Calculated properties

Zn single atom on freestanding 1H-MoS₂ (monolayer) with a 21.8° tilt grain boundary of 5-7 dislocation cores and S-S bonds, landing site, 120 atoms in the sheet supercell by r2SCAN+rVV10 (remark: the cell has a second, opposite boundary) -> highest filled level relative to the vacuum (on the atom's side) -5.50 eV, lowest empty level relative to the vacuum (on the atom's side) -5.44 eV
slab model of the monoclinic ZrO₂ (100) surface (P21/c, free-standing, 6 cation layers), after adsorption of 2 HF per 28 Å² on each of the two surfaces by r2SCAN+rVV10 (remark: not checked against measurements) -> mean bond length of F bound to 1 cation (at the surface) 1.94 Å, mean Bader charge of F bound to 1 cation (at the surface) -0.71 e, mean bond length of O bound to 4 cations (at the surface) 2.19 Å, mean Bader charge of O bound to 4 cations (at the surface) -1.35 e, mean bond length of OH bound to 2 cations (at the surface) 2.15 Å, mean Bader charge of OH bound to 2 cations (at the surface) -0.66 e
the reaction cyclo[CCCH2CH2CCHCH2CH2]* → cyclo[CCCH2CH2CCCH2CH2]* + H* on Ir(211) by RPBE//rev-vdW-DF2 (remark: a much lower path may exist) -> activation barrier from the adsorbed reactant 1.44 eV
single In atom on Se-deficient freestanding monolayer 1H-WSe₂, one Se atom removed from the top surface, adsorption from the upper side, relaxed by r2SCAN+rVV10 -> Bader charge of In 0.45 e, Hirshfeld moment of In 0.05 μB, net spin moment 1 μB, shortest In-W distance 3.31 Å
tetragonal (P42/nmc) ZrO₂ co-doped with 6.25 at.% Al and 6.25 at.% Ta (cation basis), on a (001) polar-phase template at -2% epitaxial strain, in its own energetically favored orientation, one Zr₂₈Al₂Ta₂O₆₄ quasirandom configuration by DFT (PBEsol) (remark: the same calculation in r2SCAN+rVV10 missed its lab check; the tetragonal cell is distorted, and is tetragonal only on average) -> mean static permittivity (at fixed strain) 38.2, static permittivity normal to the film (at fixed strain, with its fourfold axis in the film's plane) 51.7, lowest principal static permittivity (at fixed strain) 20.1, middle principal static permittivity (at fixed strain) 42.3, highest principal static permittivity (at fixed strain) 52.3
OH-terminated α-cristobalite SiO₂(101) bearing 4.9 single Si–OH groups per square nanometer, C atom (in CHCl2HfO2; bonded to H and 2 O) of the adsorbed product of the step O-HfCl3* + HCOOH → O-HfCl2(O2CH)* + HCl (earlier: HfCl4 binds at O-H and loses Cl as HCl), at a coverage of 0.61/nm² by PBEsol ΔSCF on r2SCAN+rVV10 geometries (remark: its lab check passed, but had no case like this; the product may have lower forms; less sure, as electrons probably drifted into a level that the hole pulls down) -> core-level C 1s binding energy (from the vacuum level of the adsorbate-free surface, calibrated to one measured line) 294.87 eV
the reaction CH3NH* → CH2NH* + H* on Al/Sc-terminated Al3Sc(111) by optB88-vdW//rev-vdW-DF2 (remark: the same calculation in rev-vdW-DF2 missed its lab check) -> activation barrier from the adsorbed reactant 0.96 eV
Ru at the Σ3(112)[11̄0] symmetric tilt GB in fcc Cu, on Cu sites, solute coverage 1.6 atoms/nm² by DFT (r2SCAN) -> shortest Ru-Cu distance 2.49 Å, Bader charge of the Ru solute -0.21 e, expansion normal to the boundary, relative to the clean one 0.01 Å
loss of one H atom from adsorbed RhH(PF₃)₂ to the Al/Rh-terminated RhAl(110) surface, leaving Rh(PF₃)₂* and H* by rev-vdW-DF2 (remark: this method puts whole depositions too far uphill) -> reaction energy (each species adsorbed separately) -0.25 eV
dangling bond of C3≡Si• type near the Al₂O₃/4H-SiC(0001) interface, Si-face (0001) 4H-SiC under study at interface 1 with Al₂O₃, defect depth 0.9 Å in the 4H-SiC by TASK (remark: one site in one model; the same calculation in HSE06 failed its lab check) -> transition level above valence band of 4H-SiC (+1/0) 1.27 eV, transition level above valence band of 4H-SiC (0/-1) 2.25 eV
interstitial H in amorphous In-Ga-Zn-O with an In:Ga:Zn atomic ratio of 2:1:2, S1 (161-atom structural model) by HISS + transition-state theory with r2SCAN prefactors (remark: a learned potential made the glass; the activation energy is too high, to judge by measurements) -> log10 of the defect's diffusivity in cm²/s (charge +1, at 100 °C) -16.6, log10 of the defect's diffusivity in cm²/s (charge +1, at 200 °C) -13.3, log10 of the defect's diffusivity in cm²/s (charge +1, at 300 °C) -11.2, log10 of the defect's diffusivity in cm²/s (charge +1, at 400 °C) -9.7
one Sn atom on free-standing monolayer 1H-MoS₂ with O substituting both S atoms of one column, landing site, 81 atoms in the sheet supercell by HSE06+rVV10 on r2SCAN+rVV10 geometries -> highest filled level relative to the vacuum (on the atom's side) -4.63 eV, lowest empty level relative to the vacuum (on the atom's side) -4.22 eV
H-doped Σ3 (112)[11̄0] symmetric tilt grain boundary in bcc W, solute coverage of one atom per 0.74 nm² by RPBE (remark: only its sign in r2SCAN was checked against measurements) -> Rice-Wang change in the work of separation per solute atom (negative if embrittling) (solute at its most stable site on either fracture surface) -1.31 eV
t-ZrO₂:Y (P42/nmc) with 6.25% Y on the cation sublattice and 1.56% charge-compensating V_O on the O sublattice, zero stress, one Zr₃₀Y₂O₆₃ special quasirandom structure (SQS) by r2SCAN+rVV10 -> density 6.041 g/cm³, effective polar phonon frequency 227 cm-1
amorphous InGaZnO4 of low density (5.24 g/cm³), O atom (bonded to 1 In, 1 Ga and 1 Zn; 3.66 Å from the defect) at interstitial H (charge -1; as a hydroxyl; nearest metals Ga at 2.6 Å, In at 2.7 Å, In at 2.7 Å, In at 2.9 Å and Zn at 3.0 Å) by LAK on r2SCAN geometries (remark: such values missed their lab check; a learned potential made the glass; metals trap two of the electrons, and in HSE06 such forms are almost never as stable as charge +1; includes a lasting rearrangement of the glass) -> quadrupole coupling C_Q of ¹⁷O -5.10 MHz
neutral H atom interacting with a neutral Y atom in vacuum, b = 0 trajectory on the lowest electronic state found, as a function of relative translational energy by scalar-relativistic CCSD(T) (remark: not checked against measurements) -> distance of closest approach (at 1000 eV) 0.1792 Å, distance of closest approach (at 3000 eV) 0.0947 Å
initially bare α-MoO3(010), after replacing 7.0 O per nm² by 2 F each, 1.29 nm² cell by r2SCAN+rVV10 (remark: a rebuilt layer, which a real surface needn't reach; the slab may be too thin) -> mean Bader charge before the modification (surface Mo bonded to 2 F of the added atoms) 2.80 e, mean Bader charge after the modification (surface Mo bonded to 2 F of the added atoms) 2.88 e, mean length of the intact back bonds to O before the modification (surface Mo bonded to 2 F of the added atoms) 1.965 Å, mean length of the intact back bonds to O after the modification (surface Mo bonded to 2 F of the added atoms) 1.961 Å
HfF₄(100) slab with one more HfF₄ unit, reaction Hf(hfac)2* + F* + Hhfac(g) → Hf(hfac)3* + HF(g) at the added Hf atom (originally bonded to 6 F), 1.52 nm² supercell by ωB97M-V//r2SCAN+rVV10 (remark: not checked against measurements; a state may be metastable; crowded by its periodic images) -> reaction energy of the ligand's uptake 0.13 eV
the gas-phase dissociation HfCp2Br2 → HfCpBr2 + Cp by PBE0-D3(BJ)//ωB97X-D3(BJ) (remark: not checked against measurements) -> bond dissociation energy at 0 K 3.89 eV
bare Ru(0001) surface, Si atom (bonded to 3 Ru of the surface) of the adsorbed product of the step SiH2* → SiH* + H* (earlier: SiH4 dissociates at its bond to H, then the fragment gives H to the face), at a coverage of 0.99/nm² by PBEsol ΔSCF on r2SCAN+rVV10 geometries (remark: its lab check passed, but had no case like this; one H had left the Si atom beforehand, which the equation doesn't show; the product may have lower forms) -> core-level Si 2p3/2 binding energy (from the Fermi level, calibrated to one measured line) 98.70 eV
w-AlN(0001) capacitor (Pt(110) electrodes, shorted, V = 0), monodomain ferroelectric 8 cation layers thick, fcc Pt constrained to its in-plane lattice, abrupt interfaces by LDA on r2SCAN+rVV10 geometries (remark: the same calculation in r2SCAN+rVV10 missed its lab check; an electrode reconstructed; includes any change in the interface's bonding) -> change in the electron barrier on polarization switching (pointing away from the electrode minus toward it) 0.16 eV
LaAl2Ge2 in P-3m1, r2SCAN structure by PBEsol + Boltzmann transport with a constant relaxation time (remark: the same calculation in r2SCAN missed its lab check on Hall coefficients for a constant mean free path; so anisotropic that a polycrystal's value can lie far from the mean) -> ordinary weak-field Hall coefficient at 295 K (negative if electron-like) (field along a) -3.34 ×10⁻¹⁰ m³/C, ordinary weak-field Hall coefficient at 295 K (negative if electron-like) (field along c) -1.61 ×10⁻¹⁰ m³/C, ordinary weak-field Hall coefficient at 295 K (negative if electron-like) (averaged over directions) -2.76 ×10⁻¹⁰ m³/C
reaction NbCp(CO)4* → Nb(cyclo[CCHCHCHCH])(CO)4* + H* on Si-terminated NbSi2(10-12) by RPBE//rev-vdW-DF2 (remark: the surface itself rearranges; the barrier may be far too high, as the path may not begin at the reactant's lowest pose; only an estimate, as no saddle converged) -> energy of the transition state relative to the gas-phase reactant 1.78 eV
amorphous-phase Si₂N₂O, reaction Si-N + H2 → Si-H + H-N of one molecule with one Si-N bond, one bond selected for low TS and product energies, r = 1.88 Å, CN(attacked Si) = 4 N, CN(leaving N) = 3 Si, angles to the bond at the leaving atom 89° and 156° by r2SCAN+rVV10 (remark: this method missed its lab check on reaction energies; a learned potential made the glass) -> free energy of reaction (each gas at 1 bar, 25 °C) -0.11 eV, free energy of reaction (each gas at 1 bar, 400 °C) 0.39 eV, free energy of reaction (each gas at 1 bar, 900 °C) 1.09 eV
gas-phase reaction BiH2(OiPr) → BiH2 + OiPr by ωB97M(2)//PBE0-D3(BJ) (remark: not checked against measurements) -> bond dissociation enthalpy at 298 K 240.9 kJ/mol
H-terminated Ge(100)-(2×1), one H per surface dimer atom, reaction Ge-H* + SiH3Cl → Ge-SiH3* + HCl, 1.28 nm² supercell, gas pressure 10 Pa by transition-state theory on r2SCAN+rVV10 (remark: this method missed its lab check on sticking probabilities; with estimated vibrations) -> log10 of the net rate per site in s⁻¹, ignoring competing reactions (150 °C) -15.5, log10 of the net rate per site in s⁻¹, ignoring competing reactions (250 °C) -12.2, log10 of the net rate per site in s⁻¹, ignoring competing reactions (350 °C) -9.9, log10 of the net rate per site in s⁻¹, ignoring competing reactions (450 °C) -8.2
amorphous-phase Si₄O₅N₂, reaction Si-N + HF → Si-F + H-N of one molecule with one Si-N bond, scissile bond of 1.62 Å chosen to give a low-energy transition structure, attacked Si center bearing 3 N and 1 O, departing N 2-fold coordinated by Si with a bond angle of 142° by rev-vdW-DF2 on r2SCAN+rVV10 geometries (remark: barely checked against measurements; a learned potential made the glass; probably about 0.2 eV too low, to judge by coupled cluster on molecules; the highest of 3 saddles; the attacked bond doesn't fully break; a higher saddle may lie on the way) -> transition-state energy (relative to the free gas and the empty glass) -0.22 eV, activation barrier (from the molecule's lowest state beside the bond) 0.27 eV
amorphous 5:1:3 indium-gallium-zinc oxide, Ga atom (with a share of the trapped electrons; neighbours O at 1.87, 1.88 and 1.95 Å; nearest metal Zn at 2.72 Å; 1.56 Å from the defect) at an O vacancy (charge 0; the missing O was bonded to 1 Ga and 2 Zn; nearest metals Ga at 1.6 Å, Zn at 1.7 Å, Zn at 1.8 Å, In at 3.0 Å and Ga at 3.4 Å) by LAK on r2SCAN geometries (remark: such values missed their lab check; a learned potential made the glass) -> quadrupole coupling C_Q of ⁷¹Ga 14.0 MHz, field-gradient asymmetry η 0.21
reaction Mo((CH3)3CN)(N(CH3)2)2* → Mo((CH3)3CN)(N(CH3)2)* + N(CH3)2* on Mo(321) by optB88-vdW//rev-vdW-DF2 (remark: the same calculation in rev-vdW-DF2 missed its lab check) -> activation barrier from the adsorbed reactant 0.31 eV
3-atom Sb nanocluster on the CH₃-capped Si(111) surface, one CH₃ per top Si atom, lowest-energy geometry found, no chemical reaction with the support by rev-vdW-DF2 (remark: the same calculation in r2SCAN+rVV10 missed its lab check; may include a change of the surface itself) -> binding energy per atom against isolated adatoms (positive if bound) 1.86 eV, energy to detach one atom as an isolated adatom 2.32 eV, binding energy per atom against free atoms (positive if bound) 2.01 eV
electron-induced loss of a singly charged oxygen cation from gas-phase TaOCl₂ leaving neutral TaCl₂ and 2 free electrons by PBE0-D3(BJ)//ωB97X-D3(BJ) (remark: not checked against measurements; a ground state's spin is unsure) -> thermochemical threshold energy at 0 K 21.73 eV
Rh self-diffusion along the Σ7 (321)[-111] symmetric tilt grain boundary in fcc Rh by DFT (PBEsol) (remark: the same calculation in r2SCAN missed its lab check) -> migration barrier of the Rh vacancy (along [-111]) 0.57 eV, migration barrier of the Rh vacancy (along [1-45]) 0.91 eV, migration barrier of the Rh self-interstitial (along [-111]) 0.90 eV, migration barrier of the Rh self-interstitial (along [1-45]) 1.24 eV